Calculations on the second transition state in the aqueous cleavage of the Si-O bond of SiF2-O in the ring SiF2O(SiH2O)3 (a cluster model of SiO2) by HF2⁻ (3 further explicit waters, etchant at 1 mol/L, associative path; at this point: Si-F forms and 2 H transfers) with ωB97M-V/SMD//B3LYP-D4 yield a WBI(Si–O_leaving) of 0.57, an intrinsic atomic orbital partial charge on the central silicon atom of 1.96 e, a leaving O atom charge (IAO) of -1.00 e and a Si-F Wiberg bond order (forming bond) of 0.19.
Calculations on the first transition state in the aqueous cleavage of the Si-O bond of Si(OSiH3)3-OH (a cluster model of SiO2) by HO2⁻ (keeping its O-O bond) (3 further explicit waters, etchant at 1 mol/L, associative path; at this point: Si-O forms) with ωB97M-V/SMD//B3LYP-D4 yield a WBI(Si–O_leaving) of 0.76, an intrinsic atomic orbital partial charge on the central silicon atom of 1.88 e, a leaving O atom charge (IAO) of -0.93 e and a Si-O Wiberg bond order (forming bond) of 0.21.
With ωB97M-V/SMD//B3LYP-D4, we obtain for the third intermediate in the aqueous cleavage of the Si-O bond of Si(OH)F2-OSiH3 (a cluster model of SiO2) by HO2⁻ (keeping its O-O bond) (3 further explicit waters, etchant at 1 mol/L, associative path; at this point: adduct) a WBI(Si–O_leaving) of 0.32, an intrinsic atomic orbital partial charge on the central silicon atom of 1.89 e and a leaving O atom charge (IAO) of -0.84 e.
Calculations on the first transition structure for H3O⁺-assisted scission of the Si-O bond of Si(OH)3-OSi(OH)3, a molecular model of SiO2, by HF in water (3 further explicit waters, etchant at 1 mol/L, its parts already together, associative path; at this point: Si-F forms and 2 H transfers) with ωB97M-V/SMD//B3LYP-D4 yield a WBI(Si–O_leaving) of 0.68, an intrinsic atomic orbital partial charge on the central silicon atom of 1.93 e, a leaving O atom charge (IAO) of -1.02 e and a Si-F Wiberg bond order (forming bond) of 0.20.
With ωB97M-V/SMD//B3LYP-D4, we obtain for the second intermediate in the aqueous cleavage of the Si-O bond of Si(OH)-O at a corner of the prism Si6O9, on the edge between its two triangles, whose other corners bear H (a cluster model of SiO2) by HF (3 further explicit waters, etchant at 1 mol/L, associative path; at this point: adduct) a WBI(Si–O_leaving) of 0.33, an intrinsic atomic orbital partial charge on the central silicon atom of 1.93 e, a leaving O atom charge (IAO) of -0.86 e and a Wiberg bond index of the newly formed Si–F bond of 0.53.
Calculations on the first transition state in the aqueous cleavage of the Si-O bond of Si(OH)3-OH by H2SO4 (3 further explicit waters, etchant at 1 mol/L, its parts already together, associative path; at this point: Si-O forms and 2 H transfers) with ωB97M-V/SMD//B3LYP-D4 yield a WBI(Si–O_leaving) of 0.74, an intrinsic atomic orbital partial charge on the central silicon atom of 1.91 e, a leaving O atom charge (IAO) of -0.90 e and a Si-O Wiberg bond order (forming bond) of 0.25.
With ωB97M-V/SMD//B3LYP-D4, we obtain for the second intermediate in the aqueous cleavage of the Si-O bond of SiF3-OSiH3 (a cluster model of SiO2) by HF with H3O⁺ (3 further explicit waters, etchant at 1 mol/L, its parts already together, associative path; at this point: adduct) a WBI(Si–O_leaving) of 0.43, an intrinsic atomic orbital partial charge on the central silicon atom of 2.09 e and a leaving O atom charge (IAO) of -0.84 e.
With ωB97M-V/SMD//B3LYP-D4, we obtain for the fourth transition state in the aqueous cleavage of the Si-O bond of Si(OH)2F-OSiH3 (a cluster model of SiO2) by NH3 (3 further explicit waters, etchant at 1 mol/L, associative path; at this point: Si-O breaks) a WBI(Si–O_leaving) of 0.20, an intrinsic atomic orbital partial charge on the central silicon atom of 1.87 e and a leaving O atom charge (IAO) of -0.87 e.